First-principles data

Task: estimate the PBEsol result for LaLuCu2O2Se2 (space group P4mm) (-0.8% uniaxial strain along [100]) (remark: doubtful).
Answer: static dielectric constant κ 21

Q: What does optB88-vdW give for TaNbSi (space group Fmmm)?
A: The ΔHf is -0.5 eV atom⁻¹.

Task: estimate the mBEEF result for TaIrGe (space group P-6m2) (remark: doubtful).
Answer: average Fermi velocity 4.901 10⁵ m/s

Q: What does MACE-MPA-0 (machine-learned potential) give for Mg2PtPd (space group P4/mmm) (remark: doubtful: it relaxed to a cell whose proportions differ from the given one's by over 8%; without LO-TO splitting)?
A: The top zone-centre optical mode is 300 cm⁻¹.

Task: estimate the r2SCAN result for GaBP2 (space group P-4m2) (uniaxially strained by +0.5% along [001]).
Answer: strain energy per atom 0.244 meV/atom and stress along the uniaxial loading direction (positive for tension) 1.032 GPa

Q: What does PBEsol give for HgCu2Bi (space group Pmmn)?
A: The wavenumber of the lowest-lying optical phonon at the Brillouin zone centre (negative if imaginary) is 31.54 cm⁻¹.

Q: What does PET-OMat-S (machine-learned potential) give for CaMgS2 (space group Cmcm)?
A: The ΔHf is -1.7 eV atom⁻¹.

Task: estimate the r2SCAN+SOC result for HgZnSe2 (space group Cm).
Answer: harmonic mean of the directional hole effective masses 0.086 m_e

Q: What does SCAN give for MgCuZn2 (space group I4/mmm)?
A: The mean atomic volume is 14 Å^3/atom.

Task: estimate the PBEsol result for Hf2PtS4Se2 (space group C2/m) (remark: doubtful).
Answer: me* 0.37 m_e

Task: estimate the r2SCAN+rVV10 result for AgAlSiS4 (space group I-4).
Answer: mean atomic volume 21 Å^3/atom

Q: What does PBEsol give for CaCdOSe (space group P6_3mc)?
A: The bulk modulus K is 63 GPa.

Q: What does r2SCAN+rVV10 give for HfTaPtSe6 (space group P3m1)?
A: The DOS within ~0.2 eV of EF is 0.277 states/eV per atom.

Task: estimate the PBEsol result for Hg6S5Se (space group P3m1).
Answer: bulk modulus K 58 GPa

Task: estimate the PBEsol result for Ag2B2SeTe3 (space group C2) (+3% biaxial strain in the (001) plane, other dimensions held).
Answer: strain energy per atom 15.86 meV/atom and average of the two in-plane principal stresses (tension taken as positive) 3.683 GPa

Q: What does rev-vdW-DF2 give for Na2GeBr2Cl2 (space group Cmmm) (+2% uniaxial strain along [010])?
A: The mean atomic volume is 27 Å^3/atom.